Simulation summary

ωB97X-D3(BJ) run on gaseous As(NEtMe)2(OH), name: bis(ethylmethylamino)(hydroxy)arsine finished: Hirshfeld charge on the As atom = 0.36 e, least positive Hirshfeld charge on one ethylmethylamido ligand = -0.11 e, most positive Hirshfeld charge on one ethylmethylamido ligand = -0.08 e, Hirshfeld charge on the hydroxo ligand = -0.17 e